First-principles data

r2SCAN+D3(BJ) gives In2Al5GaTe4S4 in Cm (remark: doubtful: the gap is so narrow that the bands may be inverted) a m$_{h}$* (harmonic average over directions) of 0.306 m_0.